Calculated properties

Cu3SbSe4 (space group I-42m)
functional: optB86b-vdW
density of states N(E) averaged over approximately E$_F$ ± 0.4 eV: 0.381 states/eV per atom

GaAl3P2Sb2 (space group Cm), Se substituting for P (next to 2 Al and 2 Ga), 1 in 12
functional: r2SCAN
remark: doubtful
substitution energy: 0.36 eV

orthorhombic BaAg (space group Pnma, orthorhombic)
functional: PBEsol
density of states N(E) averaged over approximately E$_F$ ± 0.2 eV: 0.694 states/eV per atom

monoclinic SrCaAg (110) (space group C2/m, monoclinic), 4.0 Å thick film
functional: PBEsol
density of states N(E) averaged over approximately E$_F$ ± 0.2 eV: 0.900 states/eV per atom

SnZnS2, sheet
functional: r2SCAN+D3(BJ)-ATM
remark: doubtful
conduction band minimum below the vacuum level: 4.03 eV

tetragonal Ni$_2$AgCuIn$_8$ (110) (space group P422, tetragonal), 13.9 Å thick film
functional: HSE06
density of states N(E) averaged over approximately E$_F$ ± 0.2 eV: 0.387 states/eV per atom

hexagonal tungsten diselenide (WSe$_2$) (space group P$\bar{6}$m2, hexagonal), neutral vacant W site (Va$_{\mathrm{W}}$) (site 2 of 3), 36 atoms per supercell
functional: rVV10
remark: doubtful
net spin magnetic moment per cell: 0.106 Bohr magnetons
maximum local spin moment: 0.013 Bohr magnetons

trigonal TaWN (space group P31m, trigonal), S-for-N substitution (S$_{\mathrm{N}}$) (site 2 of 2), substitution level 1/9
functional: rMS-RPBEl
remark: doubtful: it includes the strain energy of another functional's geometry
substitution energy: 2.96 eV